Task: estimate the MACE-MPA-0 (machine-learned potential) result for Ti3Co4Al [P4/mmm] (remark: without LO-TO splitting).
Answer: top zone-centre optical mode 357 cm⁻¹

Q: What does WC give for Ba2SnTiO6 [P4/mmm] (initial structure: P4/mmm)?
A: The E_f is -2.82 eV/atom.

Task: estimate the SCAN result for Li2TlAsS4 [I-42m] ((100) biaxial strain, ε_∥ = +1.5%, ε_⊥ = 0) (remark: doubtful).
Answer: directionally averaged hole effective mass (harmonic mean) 0.571 m_0

Task: estimate the BEEF-vdW result for Ba4CuAuSb2 [P4/mmm].
Answer: directionally averaged hole effective mass (harmonic mean) 0.185 m_0